derived from the RPA on formation and cohesion (on r²SCAN's orbitals) predicts that Tl4Sc3 (R-3, No. 148) has an energy of formation of the compound per atom of thallium at the RPA level of -0.34 eV.